Simulation summary

1. 4H-carborundum in No. 186, nearest-neighbor S_C–S_C pair, 4H polytype, charge +1, spin 1/2, on the hexagonal site of C and the quasi-cubic site of C, about Cs symmetry, nucleus: C with 4 Si at 1.84 to 1.89 Å, 1.84 Å from the atom with the most spin: r2SCAN on HSE06 geometries integrated spin magnetization in the atom's Voronoi volume 0.031 electrons
2. monoclinic hafnium(IV) oxide in No. 14, nearest-neighbor Lu_Hf–La_Hf pair, charge -1, spin 1/2, about C1 symmetry, nucleus: La with 7 O at 2.24 to 2.45 Å, part of the defect, 2.3 Å from the atom with the most spin: HSE06 (remark: this charge is never the stable one) integrated spin magnetization in the atom's Voronoi volume 0.032 electrons, spin-up minus spin-down s occupation in the atom's PAW sphere 0.004 electrons, p contribution to the site's PAW-sphere spin magnetisation 0.020 electrons, d-orbital spin population in the atom's PAW sphere 0.006 electrons, atomic f spin population ρf (PAW sphere) 0.004 electrons
3. zinc blende gallium monophosphide in No. 216, nearest-neighbor V_P–Mg_Ga pair, charge -3, spin 1/2, about Cs symmetry, nucleus: Ga with 3 P at 2.42 to 2.51 Å and 1 Mg at 2.95 Å, with the most spin, mean of 2 alike: HSE06 integrated spin magnetization in the atom's Voronoi volume 0.207 electrons, spin-up minus spin-down s occupation in the atom's PAW sphere 0.118 electrons, p contribution to the site's PAW-sphere spin magnetisation 0.069 electrons, d-orbital spin population in the atom's PAW sphere 0.002 electrons
4. wurtzite AlN in P63mc, Hf on Al's site next to Ti on Al's site, charge 0, spin 1, about C1 symmetry, nucleus: Hf with 4 N at 2.02 to 2.09 Å, part of the defect, 2.91 Å from the atom with the most spin: DD-PBE0 on HSE06 geometries integrated spin magnetization in the atom's Voronoi volume 0.255 electrons
5. quartz (silicon(IV) oxide) in No. 154, nearest-neighbor Hf_Si–Al_Si pair, charge 0, spin 1/2, about C1 symmetry, nucleus: Si with 4 O at 1.60 to 1.62 Å, 4.75 Å from the atom with the most spin: PBEsol on HSE06 geometries (remark: HSE06, which gave the structure, may spread the hole too far) integrated spin magnetization in the atom's Voronoi volume 0.000 electrons
6. hexagonal La2O3 in P-3m1, Al on La's site next to Y on La's site, charge +1, spin 1/2, about C1 symmetry, nucleus: La with 7 O at 2.35 to 2.69 Å, 2.6 Å from the atom with the most spin: DD-PBE0 on HSE06 geometries (remark: a lower, rearranged state exists) integrated spin magnetization in the atom's Voronoi volume -0.005 electrons
7. zircon (ZrSiO4), nearest-neighbor F_O–F_O pair, charge +1, spin 1/2, about C2 symmetry, nucleus: F with 1 Si at 1.66 Å and 2 Zr at 2.32 to 2.51 Å, part of the defect, 2.32 Å from the atom with the most spin, mean of 2 alike: r2SCAN on HSE06 geometries (remark: this charge is never the stable one) integrated spin magnetization in the atom's Voronoi volume 0.038 electrons
8. diamond cubic elemental silicon in No. 227, nearest-neighbor O_i–Se_Si pair, charge +1, spin 1/2, about Cs symmetry, nucleus: Si with 1 O at 1.60 Å, 2 Si at 2.32 Å and 1 Se at 2.44 Å, 4.09 Å from the atom with the most spin: r2SCAN on HSE06 geometries (remark: probably depends on the cell's size) integrated spin magnetization in the atom's Voronoi volume 0.064 electrons
9. diamond-cubic germanium, nearest-neighbor H_i–Si_Ge pair, at the measured lattice, charge 0, spin 1/2, about C3v symmetry, nucleus: Ge with 4 Ge at 2.43 to 2.45 Å, 3.71 Å from the atom with the most spin, mean of 3 alike: HSE06 (remark: this charge is never the stable one; probably depends on the cell's size) integrated spin magnetization in the atom's Voronoi volume 0.016 electrons, spin-up minus spin-down s occupation in the atom's PAW sphere 0.004 electrons, d-orbital spin population in the atom's PAW sphere 0.002 electrons
10. theta-Al2O3 in C2/m, Hf on Al's site next to interstitial H, charge -1, spin 1/2, on the Al site with 6 O at a mean 1.93 Å, about Cs symmetry, nucleus: Hf with 1 H at 1.96 Å and 6 O at 2.03 to 2.30 Å, part of the defect and with the most spin: DD-PBE0 on HSE06 geometries integrated spin magnetization in the atom's Voronoi volume 0.361 electrons
11. monoclinic ZrO2 in P21/c, N on O's site next to Nb on Zr's site, charge -1, spin 1/2, on the O site with 4 Zr at a mean 2.21 Å, about C1 symmetry, nucleus: Zr with 6 O at 2.07 to 2.31 Å and 1 N at 2.19 Å, 3.34 Å from the atom with the most spin: PBEsol on HSE06 geometries integrated spin magnetization in the atom's Voronoi volume 0.025 electrons
12. hafnium zirconate in No. 7, nearest-neighbor Y_Hf–F_O pair, polar orthorhombic phase, Hf and Zr in alternate (001) planes, charge +1, spin 1/2, on the O site with 2 Hf and 1 Zr at a mean 2.11 Å, about C1 symmetry, nucleus: Zr with 7 O at 2.09 to 2.26 Å, 2.12 Å from the atom with the most spin: DD-PBE0 on HSE06 geometries (remark: a lower, rearranged state exists) integrated spin magnetization in the atom's Voronoi volume -0.009 electrons
13. rutile titanium(IV) oxide, nearest-neighbor H_i–Al_Ti pair, charge -1, spin 1/2, about C1 symmetry, nucleus: Al with 6 O at 1.87 to 1.97 Å, part of the defect, 3.49 Å from the atom with the most spin: DD-PBE0 on HSE06 geometries integrated spin magnetization in the atom's Voronoi volume 0.000 electrons
14. diamond (C), substitutional Mn atom, charge 0, spin 1/2, about D2d symmetry, nucleus: C with 3 C at 1.51 Å and 1 Mn at 1.76 Å, 1.76 Å from the atom with the most spin, mean of 4 alike: r2SCAN on HSE06 geometries integrated spin magnetization in the atom's Voronoi volume -0.021 electrons
15. bixbyite In2O3 in Ia-3, Bi on In's site, charge +1, spin 1/2, on the In site with 6 O at a mean 2.19 Å, about C2 symmetry, nucleus: In with 6 O at 2.12 to 2.26 Å, 3.42 Å from the atom with the most spin, mean of 2 alike: DD-PBE0 on HSE06 geometries integrated spin magnetization in the atom's Voronoi volume -0.001 electrons
16. cubic yttrium sesquioxide, nearest-neighbor V_O–Ge_Y pair, charge -2, spin 1/2, on the Y site with 6 O at a mean 2.28 Å, about C1 symmetry, nucleus: Y with 5 O at 2.23 to 2.29 Å, 3.24 Å from the atom with the most spin: PBEsol on HSE06 geometries integrated spin magnetization in the atom's Voronoi volume 0.037 electrons
17. zinc-blende SiGe in F-43m, interstitial vanadium (V, which isn't a vacancy), an ordered alloy, charge +1, spin 2, about Td symmetry, nucleus: Ge with 4 Si at 2.40 to 2.46 Å and 1 V at 2.81 Å, 2.81 Å from the atom with the most spin, mean of 6 alike: HSE06 (remark: the ground state is unsure; a mean over unlike nuclei or directions) integrated spin magnetization in the atom's Voronoi volume 0.066 electrons, p contribution to the site's PAW-sphere spin magnetisation 0.019 electrons, d-orbital spin population in the atom's PAW sphere 0.004 electrons
18. Si2N2O in Cmc21, Co on Si's site, charge -2, spin 3/2, about C1 symmetry, nucleus: Si with 1 O at 1.56 Å and 3 N at 1.74 to 1.75 Å, 3.13 Å from the atom with the most spin: r2SCAN on HSE06 geometries integrated spin magnetization in the atom's Voronoi volume 0.009 electrons